Calculations on Ca on Ga's site next to Fe on Ga's site in wurtzite GaN (P63mc) (charge +1, spin 5/2, about Cs symmetry, nucleus: Ga with 4 N at 1.92 to 1.97 Å, 5.29 Å from the atom with the most spin) with HSE06 (remark: the ground state is unsure; the isotropic part lacks core polarization) yield a principal ⁶⁹Ga hyperfine value (smallest in size) of -18.2 MHz, a principal ⁶⁹Ga hyperfine value (middle in size) of -19.2 MHz and a principal ⁶⁹Ga hyperfine value (largest in size) of -19.5 MHz.
With LAK on r²SCAN geometries, we obtain for an O atom (bonded to 3 Ga; 3.96 Å from the defect) at interstitial H (charge -1; as a hydroxyl; nearest metals Ga at 2.2 Å, Ga at 2.7 Å, Ga at 2.7 Å, Ga at 2.8 Å and In at 3.0 Å) in amorphous In-Ga-Zn oxide (In:Ga:Zn = 1:4:1) (remark: such values missed their lab check; a learned potential made the glass; metals trap two of the electrons, and in HSE06 such forms are almost never as stable as charge +1; includes a lasting rearrangement of the glass) a quadrupole coupling C_Q of ¹⁷O of 5.84 MHz.
With r²SCAN with semicore states, we obtain for a Ga atom (bonded to 4 O at 1.85 to 1.88 Å) (the lower in coupling of 2 such) in amorphous In-Ga oxide (In:Ga = 1:2) (defect-free, quenched sample 3) (remark: such values missed their lab check; a learned potential made the glass) a quadrupole coupling C_Q of ⁷¹Ga of -24.3 MHz.
Calculations on a bilayer of GaSe-type Ga2SSe (Se-Ga-Ga-S from the bottom) on GaS in AbbA BaaB stacking (sites lettered from the bottom, anions in capitals, strained to a common lattice) with rev-vdW-DF2 (remark: not checked against measurements; sensitive to the choice of valence shells) yield an interlayer spacing between the facing atomic planes of 3.226 Å.
Calculations on the reaction O-H* + TiCl4 → O-TiCl3* + HCl (first ligand exchange) on GaAs(110) with Ga-OH and As-H surface groups, one on each top Ga and As atom (1.35 nm² cell) with r²SCAN+rVV10 yield a H-Cl distance at the transition state (a bond that the reaction forms) of 1.50 Å, a Ti-O distance at the transition state (a bond that the reaction forms) of 1.81 Å, a O-H distance at the transition state (a bond that the reaction breaks) of 1.28 Å, a Ti-Cl distance at the transition state (a bond that the reaction breaks) of 2.91 Å and a lower bound on the transition state's imaginary frequency of 685 cm-1.
With r²SCAN on r²SCAN+rVV10 geometries, we obtain for an O atom (in ClMoO2; bonded to Mo, and to 3 W of the surface) of reacted MoO2Cl2 (split into ClMoO2 (on W) and Cl (on W)) on W(110) with half a monolayer of O adsorbed at three-fold hollows in a (2×1) pattern (coverage 0.88 per nm²) (remark: other products may be lower) a Bader charge of O (ground state) of -1.14 e, a Bader charge of O (with the core hole, counting its charge) of -0.78 e and an adsorbate's gain of Bader electrons with the core hole (which overstates the charge transfer) of 0.71.
With r²SCAN ΔSCF on r²SCAN+rVV10 geometries, we obtain for a surface Co atom (bonded to 7 Si, and to Al of the adsorbate; 0.6 Å below the adsorbate-free surface's top heavy atom) beside intact adsorbed AlMeCl2 on bare CoSi2(111) slab whose topmost trilayer is Si–Co–Si (coverage 0.91 per nm²) (remark: its lab check passed, but had no case like this; at best metastable, as a reacted form is lower) a core-level Co 2p3/2 binding-energy shift (relative to the substrate's own line) of 0.16 eV, an initial-state part of the Co 2p3/2 shift (relative to the substrate's own line) of 0.18 eV and a final-state (screening) part of the Co 2p3/2 shift (relative to the substrate's own line) of -0.02 eV.
With DD-r²SCAN, we obtain for the titanium vacancy in antiferrodistortive strontium titanate (net spin 0 μB at charge -2 and 1 μB at charge -3, in a metastable form at charge -2) (remark: one charge is never the lowest (negative U); one vibration describes it poorly; depends on the cell's size; may include a distortion of the host itself; from an extrapolated curve; such values missed their lab check) a Huang Rhys factor (charge -2, from the geometry of charge -3) of 62 and a Huang Rhys factor (charge -3, from the geometry of charge -2) of 150.
With r²SCAN+rVV10, we obtain for orthorhombic Pca2₁ ZrO2 ((011) film at -1% biaxial strain, uniform polarization reversal with the polar and spacer layers swapping roles) (remark: not checked against measurements) a switching barrier of 40.5 meV per formula unit, a spontaneous polarization (half the charge switched along c) of 55.9 μC/cm² and a spontaneous polarization (normal to the film) of 39.9 μC/cm².
With r²SCAN+rVV10, we obtain for the reaction Si-C + HCl → Si-Cl + H-C of one molecule with one Si-C bond in amorphous SiOC (9 at.% C, no H, modeled as Si42C10O64) (at one 1.97 Å bond picked for a low transition state, with the attacked Si bonded to 2 O and 2 C, and the leaving C to 4 Si at angles of 84°, 104° and 129° to the bond, at the transition state) (remark: the glass is a bond-switching model) an imaginary wavenumber with the rest of the glass held still of 412 cm-1, a distance from the attacked Si to the leaving C of 2.34 Å, a distance from the attacked Si to the molecule's Cl of 2.67 Å, a distance from the molecule's Cl to the transferred H of 1.72 Å and a distance from the leaving C to the transferred H of 1.29 Å.
With CCSD(T)//ωB97X-D3(BJ), we obtain for gaseous IrCp(PH3) (name: (cyclopentadienyl)(phosphine)iridium) (remark: not checked against measurements) a vertical ionization energy of 6.42 eV, an adiabatic ionization energy of 6.21 eV, a vertical electron affinity of 0.74 eV, an adiabatic electron affinity of 1.03 eV and an anion vertical detachment energy of 1.24 eV.
Calculations on the reaction Al(C2H5)3* → Al(C2H5)2* + C2H5* on Al-terminated γ-TiAl(110) precovered with 8.8 CH3 per nm² (1.37 nm² cell) with RPBE//rev-vdW-DF2 (remark: the layer has a lower arrangement that the search missed; the surface itself rearranges; the search may have missed a lower arrangement of the layer; may include a further rebuilding of the surface; the layer is metastable; it binds differently on the clean surface) yield an energy of the transition state less that on the clean surface, both relative to the gas of 3.46 eV.